Calculated properties

a-InGaZnO4 at a low density of 5.24 g/cm³, O atom (neighbours Ga at 1.85 Å (which has 4 O), In at 2.16 Å (6 O), In at 2.24 Å (6 O), Zn at 2.30 Å (4 O); 2.74 Å from the defect) at interstitial H (charge 0; as H on metal; nearest metals Zn at 1.8 Å, In at 2.7 Å, In at 3.0 Å, Zn at 3.4 Å and Zn at 3.5 Å)
functional: r²SCAN
remark: a learned potential made the glass; this form is never the stable one in HSE06
¹⁷O isotropic hyperfine coupling constant: -19.1 MHz
principal ¹⁷O hyperfine coupling constant of smallest magnitude: -7.5 MHz
¹⁷O hyperfine principal value (intermediate in magnitude): -7.8 MHz
¹⁷O hyperfine principal value (largest in magnitude): -42.0 MHz